Q: What does PBEsol give for InGeP in P6_3mc (ε_biax = -1.5% in the (11-20) plane)?
A: The lattice strain perpendicular to the (11-20) planes is 1.768 %.